Computed values

hexagonal Ni2PTe2 (space group P6_3/mmc, hexagonal); r²SCAN+rVV10; CIELAB lightness: 79; CIELAB a*: 2; b* value: 5; CIELAB chroma: 5
XeTe4O4F20 (space group P-1); r²SCAN+rVV10; calculated E_g (direct): 3.59 eV; calculated band-gap energy (incl. SOC): 3.42 eV
orthorhombic ZrPd2Cu (space group Pmmn, orthorhombic); r²SCAN; formation energy per atom: -0.61 eV/atom
tetragonal La2Pd4GaGe3 (space group P-4m2, tetragonal); r²SCAN; Im ε_inter at ħω = 0.5 eV: 87; Im ε_inter at ħω = 0.75 eV: 49; Im ε_inter at ħω = 1 eV: 27; Im ε_inter at ħω = 1.25 eV: 19; Im ε_inter at ħω = 1.5 eV: 16; Im ε_inter at ħω = 2 eV: 12
orthorhombic SrBiO2Br (space group Cmcm, orthorhombic); r²SCAN; shear modulus: 22.3 GPa; elastic modulus: 57.0 GPa; Poisson ratio: 0.28; calculated density: 6.38 g/cm³; bulk modulus under hydrostatic loading: 38.3 GPa; universal anisotropy index (5G_V/G_R + K_V/K_R − 6): 1.7
trigonal TlBiF6 (space group P-31c, trigonal); r²SCAN; electron density-of-states effective mass: 1.7 m₀; effective DOS N_c (T = 300 K): 5.4e+19 cm⁻³; energy distance from the lowest conduction band to the next: 0.68 eV; effective mass of holes: 2.0 m₀; density-of-states mass m_d* for holes: 4.2 m₀; effective density of states in the valence band at room temperature: 2.2e+20 cm⁻³
orthorhombic Sr2MnTiO5 (space group Ima2, orthorhombic); r²SCAN+U shifted to the HSE06 gap; calculated absorption onset energy minus bandgap: 0.99 eV; direct absorption onset at α = 10 μm⁻¹: 2.95 eV; optical absorption coefficient for vertical transitions at a wavelength of 589 nm: 0.036 per μm; ideal PCE at 0.5 μm absorber thickness (direct transitions only): 5.0 %
trigonal TlNiIO6 (space group P312, trigonal); r²SCAN; worst-axis resistivity scaling figure of merit ρ_0 × λ: 321 ×10⁻¹⁶ Ω m²
rhombohedral Sc4ZnGa3 (space group R-3m, rhombohedral); r²SCAN; CIELAB lightness: 80; CIELAB a*: 0.00; b* value: 3; CIELAB chroma: 3
Ba2YCr3O8 (space group P4/mmm); r²SCAN+U; unscreened free-electron (Drude) plasma energy: 1.17 eV; minimum Drude plasma frequency over polarization directions: 0.54 eV; ħω of the lowest plasmon: 0.56 eV; interband transition threshold: 1.31 eV; width of the transparency window above the plasmon: 0.75 eV; opaque-surface solar absorptance α_sol: 83 %
trigonal Rb2Y2Te3Se (space group P3m1, trigonal); HSE06; calculated E_g (direct): 2.82 eV; calculated band-gap energy (incl. SOC): 1.60 eV; calculated smallest direct gap including spin–orbit coupling (SOC): 2.50 eV
AgInO(SeO4) (space group C2/c); r²SCAN; average QTAIM atomic volume of Ag: 19.3 Å³; average QTAIM atomic volume of In: 12.2 Å³; average QTAIM atomic volume of Se: 8.3 Å³; average QTAIM atomic volume of O: 14.5 Å³